pristine TiN(100), dicarbonyl(cyclopentadienyl)(ethyl)ruthenium adsorbed on a full inhibitor layer of acetic acid (bound by AcOH → C2H3O2* + ½ H2; 5.6 per nm²), cell footprint 1.78 nm²
functional: r2SCAN+rVV10
shortest H···H distance between the molecule and an inhibitor: 2.20 Å
height of the precursor Ru atom above the topmost heavy atom of the undisturbed layer: 3.5 Å
sum of the Bader net atomic charges over the adsorbed molecule: 0.00 e

bare Cu(111), trichloro(cyclopentadienyl)hafnium adsorbed on a full inhibitor layer of acetic acid (bound by AcOH → C2H3O2* + ½ H2; 6.7 per nm²), less one molecule per cell,, 1.48 nm² cell
functional: r2SCAN+rVV10
remark: the adsorbed precursor has a lower state, perhaps behind a barrier
shortest H···H distance between the molecule and an inhibitor: 2.25 Å
height of the precursor Hf atom above the topmost heavy atom of the undisturbed layer: 2.5 Å
sum of the Bader net atomic charges over the adsorbed molecule: 0.01 e

clean ruthenium (0001) surface, (cyclopentadienyl)tris(dimethylamido)hafnium adsorbed on a full inhibitor layer of butyltrihydroxysilane (bound by Si(nBu)(OH)3 → SiC4H11O3* + ½ H2; 5.1 per nm²), less one molecule per cell,, cell footprint 1.57 nm²
functional: r2SCAN+rVV10
remark: the reference layer relaxed to a lower form
shortest H···H distance between the molecule and an inhibitor: 2.12 Å
height of the precursor Hf atom above the topmost heavy atom of the undisturbed layer: 2.5 Å
sum of the Bader net atomic charges over the adsorbed molecule: 0.01 e

bare W(110), dimethylbis(methylcyclopentadienyl)hafnium adsorbed on a full inhibitor layer of butanethiol (bound by BuSH → C4H9S* + ½ H2; 6.1 per nm²), less one molecule per cell,, 1.48 nm² cell
functional: r2SCAN+rVV10
remark: the reference layer relaxed to a lower form
shortest H···H distance between the molecule and an inhibitor: 2.12 Å
height of the precursor Hf atom above the topmost heavy atom of the undisturbed layer: 2.8 Å
sum of the Bader net atomic charges over the adsorbed molecule: 0.01 e